| crystal | symmetry | functional | volume per atom [Å^3/atom] |
|---|---|---|---|
| SrAg2NpBr8 | P-1 | r²SCAN+rVV10 | 31.7 |